LAK on r2SCAN geometries gives the O atom (of those within 4 Å) whose 1s level changes most at an O vacancy holding one H (charge -1; with two electrons trapped on metals) in amorphous InGaZnO_x (In/Ga/Zn molar ratio 1/3/6) (remark: such values missed their lab check; a learned potential made the glass; some sites may ionize in a larger cell; some sites aren't minima in HSE06; some sites include a lasting rearrangement of the glass; most sites are probably less stable than at charge +1) a size of the quadrupole coupling C_Q of ¹⁷O (mean over the 3 sites where it's bonded to 1 Ga and 3 Zn) of 1.68 MHz, a size of the quadrupole coupling C_Q of ¹⁷O (mean over the 3 sites where it's bonded to 1 In, 1 Ga and 2 Zn) of 2.49 MHz and a size of the quadrupole coupling C_Q of ¹⁷O (mean over the 5 sites where it's bonded to 4 Zn) of 2.57 MHz.